Computed values

| formula | case | theory | remark | net s spin on the atom (in its PAW sphere) [electrons] | net p spin on the atom (in its PAW sphere) [electrons] | net d spin on the atom (in its PAW sphere) [electrons] |
|---|---|---|---|---|---|---|
| amorphous In-Zn mixed oxide with a molar In-to-Zn ratio of 1:3 | In atom (neighbours O at 2.19, 2.19, 2.20, 2.21, 2.29 and 2.30 Å; nearest metal Zn at 2.85 Å; 3.41 Å from the defect) at interstitial H (charge 0; as H on metal; nearest metals Zn at 1.9 Å, Zn at 2.2 Å, Zn at 2.7 Å, Zn at 2.7 Å and Zn at 2.9 Å) | LAK on r2SCAN geometries | a learned potential made the glass; this form is never the stable one in HSE06 | -0.002 | -0.001 | 0.000 |
| amorphous phase of In-Ga-Zn-O with 1:3:6 cation stoichiometry | Ga atom (neighbours O at 1.79, 1.86, 1.88 and 1.88 Å; nearest metal Zn at 2.83 Å; 2.54 Å from the defect) at interstitial H (charge 0; as H on metal; nearest metals Ga at 1.8 Å, Ga at 2.5 Å, Zn at 2.7 Å, Zn at 3.1 Å and Zn at 3.3 Å) | HSE06 on r2SCAN geometries | a learned potential made the glass; this form is never the stable one in HSE06 | -0.002 | -0.003 | 0.001 |